When an O atom (bonded to 2 Ga and 1 Zn; 3.02 Å from the defect) at an O vacancy (charge +2; the missing O was bonded to 2 Ga and 2 Zn; nearest metals Ga at 2.2 Å, Ga at 2.4 Å, Zn at 2.5 Å, Zn at 2.7 Å and Ga at 3.0 Å) in amorphous gallium-zinc oxide (5:1 Ga:Zn) is calculated with HSE06 on r²SCAN geometries (remark: such values missed their lab check; a learned potential made the glass; includes a lasting rearrangement of the glass), the ¹⁷O C_Q is 5.56 MHz.
When the reaction Ru(dmbd)(CO)3 → C9H9O3Ru* + H* (dissociative adsorption; dmbd = 2,3-dimethylbutadiene) on Ru(0001) clean surface (in-plane supercell area 1.01 nm²) is calculated with r²SCAN+rVV10 (remark: this method missed its lab check on barriers; a further reaction gives a lower product; a lower path may exist; other bonds change too), the reverse barrier is 1.65 eV.
When HfCl4 adsorbed on the clean Mo(110) surface (adsorbed without dissociation, 0.89/nm²) is calculated with r²SCAN+rVV10 (remark: this method missed its lab check), the adsorption energy E_ads (negative = exothermic) is -3.23 eV.
We ran PBEsol with spin–orbit coupling + Landauer transport on the Σ33 (225)[1-10] symmetric tilt grain boundary in CsCl-type IrAl (remark: the same calculation in r2SCAN missed its lab check on pure metals' clean boundaries) and found that its RA is 10.0 fΩ m², its ⟨R⟩, average electron reflection probability is 75.6 % and its ballistic Landauer conductance per unit area is 0.07533 ×10¹⁵ S/m².
When a Si•(Si₂Ge) dangling bond near the HfO2/SiO2/Si0.5Ge0.5(001) interface with the Si0.5Ge0.5 held to the Si in-plane lattice (0.5 Å into the Si0.5Ge0.5 from interface 1, the upper (001) face of Si0.5Ge0.5 against SiO2, total charge 0, reaction: Si• + H2 → Si-H + H) is calculated with r²SCAN+rVV10 (remark: one path at one site in one model; the bonds that change differ from those named; the released atom ends up bonded, not free; the same calculation in HSE06 missed its lab check), the initial-state energy relative to the isolated neutral dangling bond and gas-phase H2 is -0.35 eV, the relative energy of the transition state (zero: separated neutral dangling bond and H2 gas molecule) is 1.10 eV, the energy of the final state with respect to the neutral dangling bond plus free H2 is -0.14 eV and the reaction energy from isolated reactants to isolated products is 1.18 eV.
We ran PBE0-D3(BJ)//ωB97X-D3(BJ) on the entrance-channel complex of the gas-phase HfI4 + Si(NH2)3 → HfI3 + SiI(NH2)3 reaction (doublet; second reactant: a molecular model of a K centre, which is a threefold Si with an unpaired electron; surface modeled: silicon nitride) (remark: not checked against measurements; strong spin-orbit coupling is left out) and found that its H − H(separated reactants) at 298 K is -147.8 kJ mol⁻¹.
When a free-standing (001) film of 3 cation layers cut from polar orthorhombic (Pca21) Hf0.5Zr0.5O2 (polar axis c, Hf and Zr in alternate planes, bare) is calculated with r²SCAN+rVV10 (remark: not checked against measurements; it may have no barrier to the lower form; only metastable), the mean M–(μ_2-O) bond distance on the face with positive bound charge is 2.00 Å, the mean net Bader charge of O coordinated to 2 metal atoms at the positive polar face is -1.29 e, the mean M–(μ_4-O) bond distance on the face with positive bound charge is 2.26 Å and the mean net Bader charge of O coordinated to 4 metal atoms at the positive polar face is -1.39 e.
When the aqueous cleavage of the Si-Si bond of SiH2-SiH2 in the ring SiH2(SiH2)3 (a cluster model of amorphous silicon) by water (3 further explicit waters, in pure water, direct path with no adduct) is calculated with ωB97M-V/C-PCM//B3LYP-D4 (remark: this method missed its lab check; the change with temperature is unreliable), the log10(k_Eyring/s⁻¹) per bond at 80 °C in pure water is -3.1 and the log10(k_Eyring/s⁻¹) per bond at 160 °C in pure water is -1.4.
We ran PBE0-D3(BJ)//ωB97X-D3(BJ) on the gas-phase reaction Si(CH3)3(N(CH3)2) + cyclo[OSiH2OSiH2] → Si(CH3)3(OSiH2OSiH2N(CH3)2) (second reactant: a molecular model of a siloxane ring of two Si; surface modeled: silica) (remark: not checked against measurements) and found that its 298 K reaction enthalpy is -162.6 kJ mol⁻¹.
We ran r2SCAN on the v_N–As_N complex in wurtzite gallium nitride in No. 186 (lowest-energy configuration for each charge state) (remark: its two charges lie on unlike sites or axes; not checked against measurements) and found that its trap level E_t − E_v (+/0) is 2.07 eV, its linear pressure coefficient of ε(+1/0) − E_VBM is -10 meV/GPa and its pressure derivative of the (+1/0) level depth below the conduction-band minimum is 46 meV/GPa.
We ran transition-state theory on HSE06-D3(BJ)//r²SCAN+rVV10 on the reaction O-H* + Hf(NEtMe)4 → O-Hf(NEtMe)3* + HNEtMe (Hf(NEtMe)4 = tetrakis(ethylmethylamido)hafnium) at a full inhibitor layer of (dimethylamino)trimethylsilane (bound by SiMe3(NMe2) + H* → SiC3H9* + C2H7N; 2.5 per nm²) on amorphous HfO2 surface bearing 6.7 OH groups per nm² (in-plane cell area 1.19 nm², pressure of the gas 10 Pa) (remark: not checked against measurements; a surface atom is drawn up, over an unknown barrier; from a constrained structure, not a true saddle; one patch of a glass that a learned potential made; the top may be a constrained point on the way into the layer; with estimated vibrations) and found that its Arrhenius E_a of the reaction from the adsorbed state at 250 °C is 1.61 eV, its log10 of the rate constant from the adsorbed state in s⁻¹ at 250 °C is -6.1, its log10 k_r (reverse reaction, k_r in s⁻¹) at 250 °C is 3.4 and its log10 of the reaction probability per surface collision at 250 °C is -17.2.
When an O atom (bonded to 2 In and 1 Ga; 3.41 Å from the defect) at an O vacancy (charge +2; the missing O was bonded to 2 In and 1 Ga; nearest metals Ga at 2.0 Å, In at 2.4 Å, Zn at 2.8 Å, Ga at 2.8 Å and In at 2.8 Å) in a-InGaZnO4 (low density, 4.75 g/cc) is calculated with HSE06 on r²SCAN geometries (remark: such values missed their lab check; a learned potential made the glass; includes a lasting rearrangement of the glass; the sign means little, as η is near 1), the ¹⁷O C_Q is -4.52 MHz.